Calculated properties

| Compound | Symmetry | Case | Functional | Remark | Result |
|---|---|---|---|---|---|
| PtCe | #63 | uniaxial strain ∥ [100]: +2.4% | DFT-PBEsol | - | maximum first-shell bond length around platinum 3.180 angstrom; strain averaged over the two transverse directions -0.883 % |
| NbTaO5 | #8 | strained +1.5% in shear between [001] and [010] | hybrid DFT (HSE06) | - | theoretical minimum direct band gap 4.541 eV; strain energy per atom 0.288 meV/atom; stress in shear 0.340 GPa |
| VAlSe4 | #10 | at the lattice parameters of AlTaSe4 | PBEsol+DMFT | - | maximum dynamically screened moment of a d shell in the paramagnetic state 0.454 μ_B; largest instantaneous d-electron local moment 1.812 μ_B; quasiparticle mass enhancement factor m*/m_b 1.345 |
| Bi3ScSb2Te9 | #156 | - | HSE06+D3 | - | cell parameter a 4.296 angstrom; lattice parameter c 30.98 angstrom; theoretical density 6.921 g cm⁻³; mean nearest-neighbour distance 3.016 angstrom |
| zinc-blende BeTe | - | - | DFT (LDA) | - | electron effective mass m* 0.35 mₑ |
| In2AlSb3 | Cmcm | - | MACE-MPA-0 (machine-learned potential) | doubtful: it relaxed to a cell whose proportions differ from the given one's by over 8% | E_f 0.0 eV/atom |
| Ni3CoPtFe5 | #99 | - | PET-OMat-S (machine-learned potential) | - | elastic stiffness coefficient c11 136.3 GPa; elastic stiffness coefficient c12 -154.2 GPa; elastic stiffness coefficient c13 -13.17 GPa; elastic stiffness coefficient c33 111.1 GPa; elastic stiffness coefficient c44 127.9 GPa |
| W2Ru | P-3m1 | on the lattice of V2Ru | DFT (r2SCAN) | - | elastic stiffness coefficient c33 894.6 GPa; elastic stiffness coefficient c44 132.5 GPa; isotropic Poisson ratio (VRH) 0.390; polycrystalline longitudinal sound velocity 6.095 km s⁻¹; polycrystalline transverse sound velocity 2.591 km s⁻¹; θ_D from the mean sound velocity 369.0 K |
| Al2Fe3Ge | #164 | - | DFT-PBEsol | - | elastic stiffness coefficient c44 105.0 GPa; isotropic Poisson ratio (VRH) 0.257; polycrystalline longitudinal sound velocity 7.118 km s⁻¹; polycrystalline transverse sound velocity 4.071 km s⁻¹; θ_D from the mean sound velocity 598.7 K |
| Fe9Ge | #12 | - | MACE-MPA-0 (machine-learned potential) | - | volume 12 Å³ per atom |
| Na7Ag5Sb4O16 | P2 | - | hybrid DFT (HSE06) | - | theoretical minimum direct band gap 2.379 eV |
| PbTi4SiN2 | #187 | - | DFT-PBEsol | - | average DOS within approximately ±0.2 eV of the Fermi level 0.661 states/eV per atom; polycrystalline shear modulus in the Voigt-Reuss-Hill approximation 81.09 GPa; E_Hill 208.2 GPa; elastic stiffness coefficient c11 248.5 GPa; elastic stiffness coefficient c12 109.3 GPa; elastic stiffness coefficient c13 114.8 GPa |
| Sr2LiPd4Sb3 | P-4m2 | - | MVS | doubtful | average DOS within approximately ±0.2 eV of the Fermi level 0.380 states/eV per atom |
| C10H12O8 | #2 | at p = 6 GPa | r²SCAN+D3(BJ) | - | frequency of the lowest Γ-point optical mode (negative values denote imaginary frequencies) 88.76 cm-1 |
| SnNiIr2 | #123 | - | DFT-PBEsol | - | frequency of the lowest Γ-point optical mode (negative values denote imaginary frequencies) 91.40 cm-1 |
| Gd2O3 | #194 | - | LDA+U | - | net magnetization 2.8 μB/atom |
| Co3Ni3Pt2 | R3m | - | PET-OMat-S (machine-learned potential) | - | E_f 0.1 eV/atom |
| RhY4Te3 | #65 | - | SevenNet-l3i5 (machine-learned potential) | - | polycrystalline shear modulus in the Voigt-Reuss-Hill approximation 19.92 GPa; E_Hill 52.64 GPa; isotropic Poisson ratio (VRH) 0.321; polycrystalline longitudinal sound velocity 3.559 km s⁻¹; polycrystalline transverse sound velocity 1.826 km s⁻¹; θ_D from the mean sound velocity 197.7 K |
| Pd2InTe | P-6m2 | - | r²SCAN+D3(BJ)-ATM+SOC | - | E_f -0.5 eV/atom |
| BiScBa2O2Te3 | #8 | - | DFT (r2SCAN) | - | direction-averaged hole mass m_h (harmonic mean) 0.668 mₑ |
| Rb4NaInLi2Te4 | I-42m | - | DFT-PBEsol | - | direction-averaged hole mass m_h (harmonic mean) 0.620 mₑ; polycrystalline shear modulus in the Voigt-Reuss-Hill approximation 3.53 GPa; E_Hill 9.95 GPa; elastic stiffness coefficient c11 30.17 GPa; elastic stiffness coefficient c12 9.56 GPa |
| GeMg3O4 | #166 | - | SevenNet-0 (machine-learned potential) | - | elastic stiffness coefficient c11 271.4 GPa; elastic stiffness coefficient c12 117.2 GPa; elastic stiffness coefficient c13 110.6 GPa; elastic stiffness coefficient c33 359.8 GPa; elastic stiffness coefficient c44 1.66 GPa |
| Ag3K2RbC6 | #12 | - | mBJ | - | theoretical energy gap 3.3 eV |
| AlZn4Rh5 | #123 | - | DFT (r2SCAN) | - | average DOS within approximately ±0.2 eV of the Fermi level 0.446 states/eV per atom |
| HfZrTi2N4 | R3m | at 3 GPa | OFR2 | - | average DOS within approximately ±0.2 eV of the Fermi level 0.344 states/eV per atom |
| Hg2PbSeTe2 | #156 | at the lattice parameters of PbCd2SeTe2 | hybrid DFT (HSE06) | - | theoretical minimum direct band gap 0.690 eV |
| MgRb2IBr3 | #71 | at p = 1.5 GPa | evGW0@PBEsol | - | theoretical minimum direct band gap 6.271 eV |
| AgNaSe | #67 | - | DFT-PBEsol | - | volume 27 Å³ per atom |
| C14H4Se12 | #4 | - | rVV10 | - | volume 18 Å³ per atom |
| In3Ti5 | #65 | - | DFT (r2SCAN) | - | average DOS within approximately ±0.2 eV of the Fermi level 1.100 states/eV per atom; polycrystalline shear modulus in the Voigt-Reuss-Hill approximation 49.35 GPa; E_Hill 128.4 GPa; isotropic Poisson ratio (VRH) 0.301; polycrystalline longitudinal sound velocity 5.158 km s⁻¹; polycrystalline transverse sound velocity 2.751 km s⁻¹ |
| BiLi3O4 | #217 | - | DD-RSH-CAM | - | strong-absorption onset (α = 10 μm⁻¹) 4.392 eV; R at 589 nm 10.09 %; n at 589 nm 1.931; extinction coefficient at 589 nm 0.000; n at 193 nm 1.854; extinction coefficient at 193 nm 0.885 |
| Sr3Al | P4/mmm | - | r²SCAN+D3(BJ) | doubtful: it includes the strain energy of another functional's geometry | E_f -0.1 eV/atom |